At the MACE-MPA-0 (machine-learned potential) level, Mg6Ag2Pd [#164] shows a formation energy from the elements of -0.27 eV/atom.
Measurements on unstrained Cu2ZnGeS4 (stannite, I-42m) find a band gap of 2.25 eV (300 K, direct). According to HSE06, stannite-type Cu2ZnGeS4 (-1% biaxial strain in the (001) plane) has a calculated band gap of 1.75 eV.